Compound & Space group & Case & Method & Remark & Surface energy [J m-2] \\
\hline
BaAu2SnSb & I-4m2 & (100) surface, 7.1 Å film & PET-OMAD-S (machine-learned potential) & - & 0.64 \\
Cd5STe4 & Cm & (010) surface, 4.5 Å film & HSE06 & - & 0.19 \\
Mg3Ag2Ga9 & C2/m & (010) surface, 9.6 Å film & PBEsol & - & 0.97 \\
(1 1 0) Ag2 Cu3 F8 surface & C2/m, No. 12 & 10.2 Å thick film & PBEsol & - & 0.19 \\
(0 0 1) Fr1 Rb2 Ta1 Te4 surface & I$\bar{4}$2m, No. 121 & 9.2 Å thick film & HISS & doubtful: it includes the strain energy of another functional's geometry & 0.12 \\
(1 1 0) Au1 Cu2 surface & I4/mmm, No. 139 & 4.3 Å thick film & EAM (force field) & - & 1.36 \\
Rb2NaAs & P63/mmc & (11-20) surface, 10.8 Å film & LDA & doubtful: it includes the strain energy of another functional's geometry & 0.34 \\
(1 0 0) Pt1 Ta5 surface & C2/m, No. 12 & 19.3 Å thick film & HISS & doubtful: it includes the strain energy of another functional's geometry & 3.94 \\
(0 0 1) monoclinic lead selenate surface & - & 10.5 Å thick film & PBEsol & - & 0.24 \\
(1 1 0) Ge1 Ni1 Ru2 Si2 surface & P4/mmm, No. 123 & 6.3 Å thick film & vdW-DF2 & doubtful: it includes the strain energy of another functional's geometry & 0.38 \\
(1 0 0) Ag1 Sc1 Se2 surface & P2$_{1}$2$_{1}$2$_{1}$, No. 19 & 4.0 Å thick film & r2SCAN+D3(BJ) & doubtful: it includes the strain energy of another functional's geometry & 0.45 \\
(10$\bar{1}$0) lithium indium diselenide surface & R$\bar{3}$m, No. 166 & 6.7 Å thick film & PBEsol & - & 0.46 \\
CrRu5Al4 & P4/mmm & (110) surface, 4.2 Å film & r2SCAN & doubtful & 2.51 \\
(1 1 0) Si4 V1 W1 surface & P4/mmm, No. 123 & 9.0 Å thick film & PBEsol & - & 2.46 \\
(0 0 1) Bi1 O3 Sc1 surface & P2$_{1}$/c, No. 14 & 3.8 Å thick film & PBEsol & - & 0.47 \\
(1 0 0) Ag2 La1 Sn2 surface & I4/mmm, No. 139 & 4.5 Å thick film & r2SCAN & - & 0.96 \\
(11$\bar{2}$0) La1 Mg1 Pd2 surface & R$\bar{3}$m, No. 166 & 9.0 Å thick film & r2SCAN+rVV10 & doubtful: it includes the strain energy of another functional's geometry & 1.29 \\
Ru3Rh3Co & R3m & (11-20) surface, 5.3 Å film & r2SCAN & - & 2.68 \\
(0 0 1) Cr2 Sc1 Te4 surface & C2/m, No. 12 & 12.2 Å thick film & LDA & doubtful: it includes the strain energy of another functional's geometry & 1.05 \\
Ni6SnTeSe & I4mm & (100) surface, 3.7 Å film & LDA & doubtful: it includes the strain energy of another functional's geometry & 1.53 \\
(1 0 0) Fe1 Ni2 Pt1 surface & I4/mmm, No. 139 & 7.3 Å thick film & PET-OMat-S (machine-learned potential) & - & 2.22 \\
(1 0 0) Al2 Ni3 surface & Fdd2, No. 43 & 4.2 Å thick film & r2SCAN & - & 2.05 \\
(1 0 0) Ba2 Cr1 F1 O3 surface & P4/nmm, No. 129 & 7.9 Å thick film & PET-OMat-S (machine-learned potential) & - & 0.75 \\
(0 0 1) Pb8 Te1 surface & I4/mmm, No. 139 & 7.5 Å thick film & r2SCAN+SOC & doubtful: it includes the strain energy of another functional's geometry & 0.27 \\